Calculated properties

| formula | space group | system | theory | remark | result |
|---|---|---|---|---|---|
| Mo₆PbS₈ | R3̄ | - | DFT-r2SCAN | the magnetic order is undecided | maximum atomic magnetic moment μ_max 0.12 μB; magnetization 0.06 T; magnitude of the spin polarisation of the Fermi-level density of states 11 %; E(lowest non-FM order) − E(FM) 1 meV per magnetic atom |
| IrRu₄₈W₁₅ | Fmm2 | - | DFT-r2SCAN | - | modulus of rigidity (G) 180 GPa; modulus of elasticity in tension 458 GPa |
| Mg₂Cs₃F₇ | I4/mmm | - | r2SCAN+U, scaled to measurement | - | Mn²⁺ emission energy (r2SCAN+U) 2.15 eV |
| SiTeS | C2/m | (001) surface | DFT-r2SCAN | - | surface energy γ 0.04 J/m^2 |
| BaSrO₄(100) surface | C2/m | - | the study of adsorption in HSE06+D4 (starting from r2SCAN's structures) | - | fluorine adsorption energy E_ads at the HSE06-D4 level 0.618 eV |
| VFe | Pm-3m | element: Fe | r2SCAN, calibrated | - | Fe-57 chemical isomer shift -0.33 mm/s |
| TlTaO3 | C2/m | - | DFT-HSE06 | - | net magnetic moment μ 0.00 μB per atom |
| Al₅Cu₄Ni(010) surface | C2/m | non-spin-polarized | DFT-r2SCAN | - | surface energy γ 1.57 J/m^2 |